Mo₃N₂ (R3̄m, #166) | rVV10 | density of states N(E) averaged over approximately EF ± 0.2 eV 0.594 states/eV per atom
Ba₂O₅I (C2, #5), cell parameters taken from Sr₂O₅I | DFT-HSE06 | density of states N(E) averaged over approximately EF ± 0.2 eV 0.415 states/eV per atom